DFT results

r2SCAN predicts that Cu2HfTe2Se (C2/m) has an avg. on-site spring constant k of Cu of 73 N/m, an avg. on-site spring constant k of Hf of 165 N/m, an avg. on-site spring constant k of Te of 127 N/m and an avg. on-site spring constant k of Se of 124 N/m. r²SCAN+rVV10 gives Sr2MnAs2 (Ibam) an avg. on-site spring constant k of Sr of 68 N/m, an avg. on-site spring constant k of Mn of 111 N/m and an avg. on-site spring constant k of As of 95 N/m. r2SCAN gives spinel AgInCr4S8 an avg. on-site spring constant k of Ag of 68 N/m, an avg. on-site spring constant k of In of 156 N/m, an avg. on-site spring constant k of Cr of 191 N/m and an avg. on-site spring constant k of S of 152 N/m. r2SCAN predicts that Fe3Al2Si4 (Cmcm) has an avg. on-site spring constant k of Fe of 250 N/m, an avg. on-site spring constant k of Al of 167 N/m and an avg. on-site spring constant k of Si of 200 N/m. r2SCAN predicts that lanthanum pentaphosphate (P21/c) has an avg. on-site spring constant k of La of 193 N/m, an avg. on-site spring constant k of P of 1036 N/m and an avg. on-site spring constant k of O of 402 N/m. r²SCAN+U predicts that Sr2FeF7 (P21/c) has an avg. on-site spring constant k of Sr of 128 N/m, an avg. on-site spring constant k of Fe of 279 N/m and an avg. on-site spring constant k of F of 102 N/m. r²SCAN+rVV10 gives Mg2P2Se6 (C2/m) an avg. on-site spring constant k of Mg of 73 N/m, an avg. on-site spring constant k of P of 308 N/m and an avg. on-site spring constant k of Se of 126 N/m. r²SCAN+rVV10 predicts that pharmacolite (CaHAsO4·2H2O) has an avg. on-site spring constant k of Ca of 133 N/m, an avg. on-site spring constant k of H of 250 N/m, an avg. on-site spring constant k of As of 819 N/m and an avg. on-site spring constant k of O of 380 N/m.